Simulation summary

## Zr2HfN(100) (space group Cmc21, No. 36), 6.4 Å film
PBEsol results
mean density of states in a window of roughly ±0.2 eV centred on E_F: 0.934 states/eV per atom